Calculated properties

Q: What does r2SCAN+rVV10 give for chlorine replacing selenium (Cl_{Se}) in arsenic selenide (space group C2/m) (4i site, CN = 3 (As), mean d = 2.62 Å)?
A: The d_NN(Cl–As) at q = +1 is 2.72 angstrom, the off-centre displacement of the Cl atom at charge +1 is 0.25 angstrom, the d_NN(Cl–As) at q = -1 is 2.35 angstrom and the off-centre displacement of the Cl atom at charge -1 is 0.49 angstrom.